Relaxed structures from a DFT study of a Si vacancy near the interface of Al2O3 on 4H-SiC(0001)

They can include metastable forms and reference structures, such as a clean host or a free molecule. Learned potentials proposed many of the starting structures, and made any amorphous part.

A periodic cell (Al50C75H4O81Si74, charge -2), relaxed in r2SCAN:
284
Lattice="11.0974 0 0 -0.4268 11.0892 0 0.2194 0.2714 24.2736" pbc="T T T"
C 8.178 0.776 0.116
C 10.329 3.059 0.21
C 7.316 3.726 0.199
C 4.282 4.418 0.166
C 6.485 6.636 0.212
C 0.441 8.183 0.206
C 8.681 8.892 0.25
C 5.584 9.608 0.168
C 0.058 0.07 0.285
C 5.176 1.496 0.304
C 3.429 7.495 0.265
C 2.587 10.457 0.274
C 2.212 2.316 0.372
C 1.295 5.216 0.369
C 9.464 5.957 0.415
Si 6.485 0.245 0.802
Si 8.609 2.501 0.788
Si 5.61 3.25 0.838
Si 4.741 6.17 0.762
Si 6.893 8.38 0.783
Si 0.46 1.819 0.885
Si 7.734 5.429 0.894
Si 1.709 6.993 0.869
Si 3.924 9.187 0.896
Si 0.875 9.878 0.883
Si 9.003 10.662 0.852
Si 3.494 1.053 0.977
Si 2.641 4.034 1.002
Si 10.71 4.719 1.049
Si 9.917 7.677 0.988
C 6.478 0.277 2.712
C 8.612 2.502 2.713
C 5.613 3.251 2.738
C 4.745 6.207 2.694
C 6.917 8.419 2.698
C 9.035 10.648 2.744
C 3.483 1.04 2.816
C 0.503 1.785 2.771
C 2.63 4.006 2.842
C 7.744 5.452 2.772
C 1.764 6.947 2.768
C 9.895 7.685 2.832
C 3.899 9.185 2.764
C 0.926 9.906 2.766
C 10.732 4.721 2.874
Si 1.768 0.539 3.423
Si 9.883 1.284 3.396
Si 6.905 2.009 3.364
Si 3.926 2.769 3.439
Si 9.01 4.217 3.429
Si 6.031 4.979 3.386
Si 3.061 5.74 3.423
Si 8.174 7.183 3.402
Si 5.197 7.929 3.359
Si 2.198 8.672 3.414
Si 10.313 9.421 3.418
Si 7.328 10.144 3.374
Si 4.355 10.891 3.413
Si 0.924 3.491 3.467
Si 0.076 6.458 3.464
C 1.78 0.536 5.302
C 9.894 1.284 5.286
C 6.904 2.012 5.26
C 3.925 2.756 5.311
C 0.936 3.49 5.334
C 9.03 4.23 5.302
C 6.042 4.985 5.274
C 3.069 5.723 5.309
C 0.084 6.452 5.332
C 8.185 7.191 5.281
C 5.197 7.934 5.26
C 2.207 8.668 5.295
C 10.323 9.419 5.294
C 7.331 10.145 5.261
C 4.345 10.888 5.287
Si 6.479 0.286 5.921
Si 3.492 1.025 5.944
Si 8.604 2.507 5.926
Si 5.64 3.256 5.92
Si 7.754 5.471 5.923
Si 4.776 6.219 5.938
Si 9.893 7.692 5.932
Si 6.907 8.423 5.911
Si 3.914 9.165 5.931
Si 0.933 9.9 5.946
Si 9.035 10.644 5.919
Si 0.506 1.764 5.955
Si 2.649 3.988 5.956
Si 10.744 4.722 5.952
Si 1.793 6.949 5.961
C 6.474 0.282 7.794
C 3.497 1.02 7.807
C 0.52 1.762 7.829
C 8.607 2.514 7.79
C 5.655 3.268 7.783
C 2.659 3.98 7.83
C 10.755 4.719 7.823
C 7.775 5.479 7.795
C 4.784 6.222 7.819
C 1.802 6.939 7.836
C 9.903 7.692 7.802
C 6.916 8.418 7.775
C 3.907 9.167 7.804
C 0.941 9.892 7.82
C 9.038 10.64 7.781
Si 5.209 1.536 8.447
Si 7.353 3.764 8.44
Si 9.479 5.972 8.445
Si 8.607 8.924 8.429
Si 10.747 11.119 8.448
Si 8.172 0.78 8.452
Si 2.248 2.245 8.503
Si 10.316 2.981 8.453
Si 4.372 4.486 8.454
Si 1.374 5.207 8.462
Si 6.498 6.703 8.46
Si 3.511 7.459 8.506
Si 0.513 8.166 8.462
Si 5.623 9.634 8.454
Si 2.648 10.401 8.493
C 8.276 0.818 10.245
C 5.103 1.723 10.226
C 5.575 9.336 10.24
C 10.318 2.987 10.332
C 4.371 4.512 10.345
C 1.376 5.189 10.349
C 9.508 5.988 10.317
C 6.525 6.66 10.348
C 8.619 8.921 10.306
C 10.757 11.099 10.323
C 2.265 2.239 10.403
C 7.379 3.8 10.351
C 3.496 7.456 10.396
C 0.52 8.147 10.357
C 2.617 10.408 10.389
Si 0.529 1.745 10.909
Si 8.571 2.464 10.874
Si 5.676 3.276 10.893
Si 2.67 3.972 10.935
Si 10.752 4.712 10.938
Si 8.983 10.668 10.878
Si 7.845 5.508 11.019
Si 4.794 6.244 10.958
Si 1.802 6.9 10.962
Si 9.895 7.713 10.951
Si 6.927 8.401 10.982
Si 0.926 9.878 10.957
Si 3.726 0.951 11.117
Si 3.982 9.331 11.157
O 4.641 10.835 11.959
H 0.493 1.686 12.393
O 10.662 4.675 12.531
H 4.791 6.187 12.453
O 9.066 10.738 12.529
O 8.435 2.477 12.562
O 5.67 3.21 12.586
O 2.804 4.058 12.625
O 1.749 6.773 12.638
O 9.747 7.886 12.614
O 6.932 8.255 12.59
O 0.795 9.681 12.619
O 8.082 5.64 12.678
O 3.516 1.316 12.811
O 3.448 8.977 12.776
Al 4.067 2.976 13.532
Al 8.143 7.426 13.542
Al 3.863 10.691 13.494
Al 9.364 4.195 13.61
Al 1.903 8.375 13.636
Al 10.13 9.475 13.641
Al 9.511 1.097 13.68
Al 6.922 2.53 13.799
Al 2.495 5.415 13.899
O 10.271 2.664 14.155
O 10.385 11.152 14.446
O 7.846 1.03 14.494
O 7.775 3.835 14.642
O 8.681 8.926 14.604
O 5.223 2.125 14.685
O 3.912 4.441 14.73
O 2.581 10.198 14.702
O 2.769 7.05 14.758
O 0.402 8.739 14.786
Al 0.98 11.07 14.918
O 1.239 4.542 14.991
O 9.768 5.317 15.034
O 1.928 1.661 15.064
Al 0.638 2.815 15.086
O 5.012 10.57 15.111
O 7.597 6.852 15.233
Al 7.986 5.201 15.732
Al 6.613 11.208 15.722
Al 0.128 5.509 15.99
Al 3.743 9.655 16.101
Al 4.713 1.382 16.194
Al 8.113 8.412 16.193
Al 4.42 4.404 16.405
Al 2.797 7.169 16.496
Al 0.318 8.62 16.598
O 10.852 2.411 16.661
O 0.934 6.902 16.688
O 0.496 10.641 16.655
O 6.198 4.411 16.789
O 4.493 8.036 16.807
O 7.305 10.035 16.848
O 6.371 1.373 16.9
O 2.268 8.892 16.894
O 4.034 2.779 17.12
O 3.423 11.159 17.078
O 9.649 8.457 17.173
O 8.894 5.115 17.32
O 3.237 5.55 17.282
Al 0.161 0.949 17.535
Al 6.792 2.958 17.685
O 0.328 4.701 17.652
O 7.253 7.468 17.706
Al 9.993 3.6 17.779
Al 1.849 10.448 17.887
O 8.471 2.673 18.118
Al 5.591 7.794 18.187
O 1.765 1.115 18.378
Al 1.862 5.172 18.412
Al 8.628 6.532 18.352
Al 3.243 2.094 18.533
O 9.578 11.253 18.531
O 0.542 9.081 18.647
Al 7.093 10.335 18.65
O 5.51 9.501 18.865
Al 9.866 9.095 18.994
O 2.363 3.55 19.187
O 10.574 2.653 19.27
Al 9.101 1.493 19.411
O 6.124 3.466 19.366
O 9.805 7.262 19.439
O 2.647 10.027 19.384
O 4.561 1.199 19.481
O 5.337 6.472 19.506
O 7.327 0.82 19.557
O 8.141 9.309 19.6
O 8.113 5.534 19.749
O 1.674 6.436 19.687
Al 4.276 10.485 19.657
Al 1.751 8.418 19.837
Al 6.455 5.124 19.924
Al 0.994 2.831 20.09
Al 5.893 2.049 20.45
O 3.364 8.134 20.588
Al 9.418 6.286 20.919
O 10.178 9.727 20.911
O 1.498 1.368 21.033
Al 4.411 6.899 21.055
O 9.595 1.168 21.206
O 0.684 4.172 21.183
Al 1.502 5.804 21.426
Al 8.506 9.189 21.398
O 4.509 10.322 21.422
Al 11.134 0.269 21.485
O 1.345 9.073 21.529
O 4.416 2.554 21.609
O 3.42 5.468 21.594
O 11.011 6.832 21.736
O 8.273 7.4 21.711
O 7.192 2.338 21.786
O 6.442 5.147 21.769
O 5.722 7.878 21.843
O 9.247 4.684 21.998
Al 3.013 9.335 22.029
O 7.264 10.358 21.968
Al 2.967 1.443 22.116
Al 8.246 0.942 22.387
Al 7.652 3.954 22.509
Al 5.745 9.596 22.479
Al 3.934 4.061 22.615
Al 6.875 6.782 22.562
Al -0.003 8.495 22.553
Al 10.845 4.195 22.728
O 2.75 10.959 23.017
O 0.394 0.349 23.133
O 3.517 8.037 23.107
O 9.38 9.142 23.102
O 2.593 2.819 23.168
O 1.233 5.254 23.212
H 5.369 1.759 23.484
H 9.738 6.277 23.601

A periodic cell (Al50C75H4O81Si74, charge -2), relaxed in r2SCAN:
284
Lattice="11.0974 0 0 -0.4268 11.0892 0 0.2194 0.2714 24.2736" pbc="T T T"
C 8.164 0.783 0.113
C 10.315 3.068 0.213
C 7.301 3.734 0.198
C 4.269 4.427 0.163
C 6.47 6.643 0.211
C 0.423 8.193 0.199
C 5.568 9.614 0.172
C 0.042 0.077 0.284
C 5.162 1.506 0.304
C 3.416 7.506 0.275
C 8.661 8.899 0.257
C 2.572 10.467 0.272
C 2.2 2.325 0.367
C 1.281 5.225 0.367
C 9.449 5.967 0.415
Si 6.471 0.253 0.797
Si 8.595 2.509 0.783
Si 5.596 3.26 0.835
Si 4.726 6.179 0.761
Si 6.877 8.388 0.785
Si 0.447 1.829 0.878
Si 7.719 5.438 0.891
Si 1.691 7.006 0.863
Si 3.909 9.199 0.899
Si 0.861 9.886 0.876
Si 8.987 10.671 0.851
Si 3.479 1.063 0.973
Si 2.627 4.045 0.995
Si 10.696 4.73 1.046
Si 9.902 7.687 0.985
C 6.465 0.293 2.711
C 8.598 2.518 2.711
C 5.598 3.266 2.738
C 4.731 6.221 2.697
C 6.902 8.433 2.701
C 9.021 10.662 2.744
C 3.469 1.055 2.815
C 0.489 1.799 2.769
C 2.615 4.021 2.839
C 7.729 5.466 2.773
C 1.748 6.963 2.767
C 9.88 7.699 2.833
C 3.885 9.202 2.768
C 0.912 9.92 2.764
C 10.717 4.737 2.873
Si 1.754 0.554 3.417
Si 9.868 1.3 3.39
Si 6.891 2.026 3.358
Si 3.912 2.786 3.434
Si 8.995 4.233 3.426
Si 6.016 4.995 3.385
Si 3.045 5.756 3.416
Si 8.159 7.199 3.401
Si 5.182 7.945 3.357
Si 2.184 8.688 3.41
Si 10.299 9.436 3.414
Si 7.314 10.159 3.37
Si 4.342 10.908 3.409
Si 0.91 3.507 3.461
Si 0.061 6.474 3.461
C 1.766 0.556 5.299
C 9.879 1.305 5.282
C 6.891 2.038 5.256
C 3.91 2.78 5.311
C 0.92 3.51 5.331
C 9.016 4.254 5.302
C 6.027 5.004 5.277
C 3.052 5.745 5.305
C 0.069 6.474 5.332
C 8.168 7.212 5.284
C 5.183 7.954 5.26
C 2.194 8.69 5.296
C 10.31 9.438 5.292
C 7.319 10.167 5.26
C 4.335 10.912 5.287
Si 6.472 0.314 5.91
Si 3.479 1.048 5.933
Si 0.489 1.783 5.946
Si 8.59 2.532 5.92
Si 5.625 3.276 5.921
Si 2.631 4.013 5.947
Si 10.73 4.746 5.95
Si 7.738 5.493 5.925
Si 4.76 6.24 5.931
Si 9.876 7.713 5.931
Si 6.892 8.448 5.91
Si 3.904 9.187 5.925
Si 0.918 9.921 5.94
Si 9.024 10.665 5.914
Si 1.777 6.97 5.956
C 6.475 0.32 7.781
C 3.484 1.05 7.802
C 0.501 1.783 7.823
C 8.595 2.546 7.786
C 5.637 3.288 7.793
C 2.638 4.013 7.825
C 10.74 4.749 7.823
C 7.754 5.505 7.799
C 4.765 6.246 7.814
C 1.785 6.966 7.835
C 9.884 7.718 7.802
C 6.899 8.452 7.776
C 3.902 9.198 7.802
C 0.926 9.915 7.819
C 9.032 10.665 7.778
Si 8.178 0.813 8.441
Si 5.206 1.552 8.445
Si 10.303 3.012 8.444
Si 4.355 4.511 8.45
Si 9.459 5.999 8.448
Si 8.592 8.953 8.435
Si 2.221 2.281 8.463
Si 7.338 3.789 8.454
Si 1.353 5.238 8.47
Si 6.479 6.737 8.455
Si 3.493 7.484 8.481
Si 0.492 8.19 8.461
Si 5.624 9.687 8.451
Si 2.631 10.428 8.47
Si 10.735 11.139 8.455
C 8.33 0.861 10.232
C 5.099 1.683 10.25
C 10.317 3.021 10.316
C 4.354 4.526 10.335
C 9.479 6.016 10.317
C 6.491 6.723 10.332
C 8.6 8.954 10.31
C 5.591 9.529 10.25
C 10.762 11.116 10.34
C 2.219 2.295 10.37
C 7.361 3.82 10.364
C 1.356 5.228 10.371
C 3.475 7.486 10.39
C 0.498 8.171 10.353
C 2.624 10.443 10.381
Si 0.494 1.772 10.908
Si 8.585 2.502 10.902
Si 5.665 3.279 10.933
Si 2.655 4.021 10.948
Si 8.985 10.681 10.918
Si 3.546 1.085 10.988
Si 10.716 4.746 10.954
Si 7.801 5.558 11.029
Si 4.79 6.259 10.956
Si 1.775 6.943 10.978
Si 9.864 7.737 10.96
Si 6.889 8.484 10.988
Si 3.967 9.253 10.98
Si 0.932 9.879 10.987
H 0.533 1.727 12.382
H 4.766 6.219 12.446
O 10.594 4.683 12.54
O 8.553 2.494 12.572
O 5.649 3.33 12.592
O 2.792 4.045 12.634
O 1.817 6.868 12.649
O 9.721 7.894 12.615
O 6.904 8.314 12.587
O 4.019 9.475 12.6
O 0.869 9.615 12.632
O 9.094 10.729 12.56
O 3.72 1.212 12.666
O 7.978 5.737 12.655
O 6.438 0.75 12.909
Al 4.595 11.007 13.314
Al 4.126 3.016 13.544
Al 8.079 7.418 13.536
Al 6.94 2.262 13.68
Al 9.389 4.016 13.65
Al 10.103 9.41 13.699
Al 9.61 1.023 13.785
Al 1.801 8.398 13.799
Al 2.529 5.424 13.935
O 10.418 2.587 14.138
O 10.519 11.065 14.421
O 7.763 3.73 14.575
O 8.619 8.921 14.616
O 5.127 2.156 14.743
O 3.932 4.491 14.724
O 2.526 9.935 14.66
O 8.148 1.061 14.8
O 2.771 7.062 14.775
O 0.28 8.551 14.816
Al 1.111 11.051 14.902
O 2.044 1.642 15.01
O 1.277 4.531 15
Al 0.738 2.786 15.113
O 9.774 5.18 15.05
O 7.624 6.793 15.234
O 5.049 10.596 15.161
Al 7.963 5.1 15.684
Al 6.682 11.205 15.775
Al 0.124 5.466 15.992
Al 3.732 9.608 16.005
Al 4.701 1.331 16.206
Al 8.098 8.364 16.208
Al 4.436 4.352 16.398
Al 2.823 7.135 16.526
Al 0.319 8.557 16.635
O 0.535 10.601 16.631
O 10.918 2.358 16.659
O 0.954 6.834 16.728
O 6.214 4.372 16.767
O 4.512 8.001 16.774
O 6.346 1.338 16.938
O 2.276 8.825 16.941
O 7.297 9.98 16.897
O 3.387 11.097 17.024
O 4.02 2.75 17.141
O 9.642 8.418 17.177
O 8.869 5.049 17.312
O 3.254 5.511 17.289
Al 0.183 0.884 17.532
O 0.317 4.652 17.647
Al 6.804 2.921 17.663
O 7.25 7.423 17.711
Al 9.992 3.544 17.753
Al 1.875 10.409 17.87
O 8.48 2.602 18.089
Al 5.587 7.767 18.166
Al 8.619 6.468 18.337
O 1.776 1.076 18.378
Al 1.847 5.16 18.393
Al 3.227 2.085 18.55
O 9.605 11.207 18.544
O 0.523 9.047 18.651
Al 7.067 10.294 18.672
O 5.492 9.456 18.887
Al 9.846 9.058 18.985
O 2.343 3.537 19.196
O 10.559 2.628 19.273
Al 9.105 1.451 19.399
O 6.133 3.436 19.352
O 9.785 7.224 19.427
O 2.634 10.006 19.392
O 4.55 1.17 19.481
O 5.328 6.443 19.495
O 7.321 0.787 19.574
O 8.136 9.288 19.618
O 1.664 6.418 19.682
Al 4.263 10.457 19.66
O 8.104 5.498 19.755
Al 1.743 8.398 19.831
Al 6.445 5.094 19.913
Al 0.973 2.824 20.093
Al 5.897 2.019 20.432
O 3.349 8.112 20.598
Al 9.402 6.267 20.913
O 10.173 9.687 20.946
O 1.487 1.359 21.035
Al 4.408 6.877 21.03
O 9.585 1.134 21.202
O 0.668 4.164 21.189
Al 1.49 5.796 21.417
Al 8.487 9.171 21.408
O 4.494 10.308 21.426
Al 11.129 0.248 21.481
O 1.338 9.064 21.526
O 4.411 2.546 21.601
O 3.41 5.461 21.593
O 10.995 6.823 21.732
O 8.262 7.38 21.715
O 7.183 2.323 21.787
O 6.422 5.129 21.766
O 5.706 7.86 21.839
O 9.231 4.674 22.006
Al 3.001 9.327 22.025
O 7.245 10.34 21.979
Al 2.963 1.441 22.106
Al 8.234 0.927 22.378
Al 7.637 3.942 22.503
Al -0.029 8.501 22.528
Al 5.724 9.577 22.482
Al 3.934 4.056 22.605
Al 6.859 6.766 22.557
Al 10.831 4.199 22.728
O 2.738 10.962 23.018
O 0.373 0.347 23.133
O 3.518 8.057 23.123
O 9.351 9.133 23.115
O 2.591 2.817 23.165
O 1.221 5.256 23.212
H 5.354 1.77 23.484
H 9.723 6.287 23.602

A periodic cell (Al50C75H4O81Si74, charge +1, net moment 1 μB), relaxed in r2SCAN:
284
Lattice="11.0974 0 0 -0.4268 11.0892 0 0.2194 0.2714 24.2736" pbc="T T T"
C 8.156 0.775 0.121
C 10.3 3.057 0.22
C 7.29 3.724 0.215
C 4.258 4.415 0.177
C 6.463 6.633 0.227
C 0.416 8.184 0.204
C 5.565 9.606 0.179
C 0.035 0.068 0.293
C 5.151 1.493 0.315
C 3.407 7.487 0.278
C 8.657 8.892 0.256
C 2.566 10.452 0.288
C 2.19 2.313 0.375
C 1.267 5.212 0.379
C 9.434 5.955 0.432
Si 6.462 0.243 0.802
Si 8.581 2.498 0.793
Si 5.584 3.246 0.842
Si 4.718 6.164 0.766
Si 6.87 8.377 0.79
Si 0.433 1.818 0.88
Si 7.705 5.424 0.909
Si 1.679 6.992 0.867
Si 3.901 9.181 0.898
Si 0.849 9.872 0.883
Si 8.976 10.659 0.855
Si 3.467 1.049 0.982
Si 2.613 4.031 1.001
Si 9.891 7.675 0.985
Si 10.678 4.716 1.054
C 6.442 0.273 2.728
C 8.57 2.496 2.733
C 4.712 6.197 2.712
C 6.882 8.413 2.717
C 3.443 1.033 2.827
C 0.46 1.78 2.777
C 5.575 3.242 2.753
C 2.591 4 2.849
C 7.704 5.442 2.8
C 1.723 6.942 2.777
C 9.854 7.679 2.844
C 3.866 9.176 2.775
C 0.885 9.897 2.776
C 8.994 10.642 2.759
C 10.688 4.714 2.888
Si 1.722 0.531 3.409
Si 9.838 1.277 3.396
Si 6.862 2.003 3.372
Si 3.886 2.765 3.434
Si 8.968 4.205 3.442
Si 5.989 4.963 3.399
Si 3.021 5.735 3.414
Si 8.134 7.175 3.41
Si 5.161 7.919 3.357
Si 2.161 8.665 3.41
Si 10.269 9.414 3.418
Si 7.287 10.138 3.381
Si 4.316 10.883 3.407
Si 0.882 3.486 3.46
Si 0.034 6.451 3.462
C 1.716 0.527 5.294
C 9.834 1.274 5.304
C 6.847 2.004 5.293
C 3.87 2.751 5.319
C 0.884 3.483 5.339
C 8.977 4.209 5.338
C 5.989 4.955 5.313
C 3.02 5.718 5.31
C 0.032 6.441 5.343
C 8.131 7.176 5.309
C 5.155 7.919 5.273
C 2.165 8.662 5.31
C 10.265 9.409 5.311
C 7.274 10.139 5.293
C 4.292 10.88 5.296
Si 6.414 0.286 5.92
Si 3.426 1.02 5.9
Si 0.445 1.758 5.933
Si 8.544 2.486 5.948
Si 2.594 3.991 5.935
Si 7.699 5.451 5.938
Si 4.726 6.202 5.928
Si 1.741 6.939 5.946
Si 9.841 7.678 5.931
Si 6.854 8.412 5.919
Si 3.881 9.152 5.919
Si 0.878 9.891 5.925
Si 8.979 10.638 5.924
Si 5.571 3.225 5.953
Si 10.692 4.711 5.954
C 6.384 0.286 7.824
C 3.386 1.014 7.765
C 0.44 1.757 7.82
C 2.594 3.991 7.821
C 10.691 4.704 7.843
C 7.706 5.45 7.827
C 4.731 6.204 7.822
C 1.745 6.931 7.834
C 9.847 7.674 7.812
C 6.859 8.411 7.815
C 3.887 9.158 7.827
C 0.877 9.878 7.813
C 8.971 10.636 7.821
C 8.528 2.476 7.861
C 5.558 3.216 7.882
Si 2.15 2.268 8.421
Si 8.57 8.899 8.44
Si 5.607 9.657 8.449
Si 2.582 10.386 8.428
Si 10.697 11.114 8.432
Si 8.074 0.735 8.458
Si 5.046 1.47 8.492
Si 10.246 2.968 8.458
Si 7.27 3.741 8.488
Si 4.298 4.486 8.462
Si 1.309 5.206 8.462
Si 9.417 5.956 8.454
Si 6.441 6.686 8.46
Si 3.455 7.436 8.453
Si 0.458 8.154 8.452
C 2.22 2.286 10.329
C 10.226 2.926 10.349
C 9.451 5.982 10.329
C 8.593 8.903 10.324
C 2.642 10.44 10.325
C 10.714 11.107 10.32
C 7.933 0.645 10.393
C 7.295 3.777 10.401
C 4.301 4.533 10.357
C 1.317 5.199 10.369
C 6.459 6.699 10.357
C 3.475 7.477 10.351
C 0.493 8.162 10.35
C 5.687 9.759 10.385
Si 3.636 1.123 10.772
Si 0.493 1.741 10.911
Si 8.473 2.439 10.941
Si 10.676 4.702 10.948
Si 3.908 9.202 10.944
Si 8.999 10.608 10.926
Si 5.584 3.341 11.013
Si 2.614 4.005 10.955
Si 4.752 6.248 10.968
Si 1.758 6.924 10.968
Si 9.88 7.7 10.977
Si 6.922 8.388 11.011
Si 0.928 9.887 10.951
C 6.281 10.999 11.014
Si 7.79 5.531 11.059
O 6.295 0.244 12.179
H 0.549 1.692 12.385
O 3.848 1.15 12.471
O 10.614 4.689 12.534
H 4.718 6.222 12.46
O 8.407 2.435 12.591
O 2.775 4.005 12.639
O 1.841 6.874 12.632
O 9.758 7.904 12.63
O 6.924 8.297 12.608
O 3.806 9.247 12.586
O 0.908 9.69 12.594
O 9.062 10.743 12.55
O 5.643 3.289 12.686
O 8.021 5.703 12.69
Al 4.243 10.801 13.403
Al 4.004 2.905 13.578
Al 8.132 7.45 13.58
Al 9.565 1.086 13.741
Al 9.4 4.193 13.691
Al 1.981 8.478 13.687
Al 10.174 9.458 13.708
Al 6.95 2.493 13.822
Al 2.57 5.439 13.933
O 10.33 2.664 14.129
O 10.505 11.165 14.382
O 2.729 10.178 14.54
O 7.931 1.047 14.562
O 5.159 1.907 14.593
O 7.8 3.83 14.639
O 8.7 8.946 14.622
O 2.096 1.743 14.748
O 3.949 4.401 14.743
O 2.886 7.106 14.725
O 0.468 8.77 14.778
Al 1.124 11.11 14.839
Al 0.736 2.839 15.021
O 1.281 4.587 14.956
O 5.206 10.421 14.996
O 9.795 5.317 15.06
O 7.624 6.857 15.247
Al 6.682 11.182 15.744
Al 7.967 5.195 15.77
Al 0.17 5.533 15.994
Al 3.865 9.626 15.998
Al 4.756 1.437 16.242
Al 8.154 8.413 16.232
Al 4.463 4.442 16.431
Al 2.864 7.197 16.488
O 11.016 2.413 16.605
O 1.007 6.923 16.648
Al 0.389 8.646 16.615
O 0.632 10.74 16.584
O 6.257 4.406 16.76
O 4.56 8.026 16.802
O 2.341 8.925 16.797
O 6.421 1.41 16.854
O 7.353 10.032 16.885
O 3.532 11.133 16.951
O 4.068 2.814 17.134
O 9.714 8.489 17.146
O 8.919 5.09 17.329
O 3.276 5.57 17.274
Al 0.277 0.986 17.579
O 0.374 4.725 17.636
Al 6.88 2.961 17.696
Al 10.075 3.583 17.737
O 7.304 7.458 17.717
Al 1.978 10.48 17.806
O 8.566 2.638 18.069
Al 5.637 7.79 18.206
O 1.91 1.126 18.352
Al 1.898 5.201 18.424
Al 8.659 6.502 18.375
O 9.696 11.223 18.53
Al 3.315 2.16 18.6
O 0.599 9.086 18.584
Al 7.122 10.323 18.677
O 5.552 9.488 18.891
Al 9.915 9.11 18.976
O 10.686 2.588 19.188
O 2.401 3.587 19.217
O 2.716 10.01 19.309
Al 9.172 1.458 19.384
O 6.176 3.469 19.351
O 9.835 7.265 19.43
O 7.389 0.829 19.523
O 4.629 1.194 19.459
O 5.36 6.469 19.513
O 8.194 9.317 19.599
O 1.698 6.461 19.687
Al 4.318 10.471 19.681
O 8.141 5.523 19.766
Al 1.791 8.444 19.818
Al 6.48 5.129 19.945
Al 1.032 2.851 20.118
Al 5.929 2.058 20.454
O 3.392 8.154 20.597
Al 9.436 6.298 20.93
O 10.207 9.711 20.939
O 1.527 1.368 21.032
Al 4.419 6.901 21.063
O 9.625 1.177 21.188
O 0.663 4.191 21.177
Al 1.499 5.824 21.434
Al 8.516 9.191 21.4
O 4.509 10.343 21.444
Al 11.16 0.269 21.484
O 1.366 9.102 21.505
O 4.418 2.558 21.593
O 3.415 5.476 21.6
O 11.022 6.851 21.742
O 8.274 7.403 21.709
O 7.206 2.341 21.788
O 6.443 5.15 21.78
O 5.723 7.887 21.86
O 9.242 4.694 22.018
Al 3.022 9.33 22.047
O 7.268 10.37 21.955
Al 2.988 1.434 22.128
Al 8.267 0.948 22.377
Al 7.651 3.959 22.523
Al -0.006 8.53 22.526
Al 5.757 9.607 22.486
Al 3.927 4.064 22.614
Al 6.879 6.789 22.571
Al 10.834 4.195 22.734
O 2.744 10.952 23.038
O 0.375 0.348 23.141
O 3.495 8.02 23.12
O 9.36 9.15 23.113
O 2.595 2.809 23.173
O 1.218 5.242 23.221
H 5.347 1.757 23.494
H 9.7 6.272 23.617
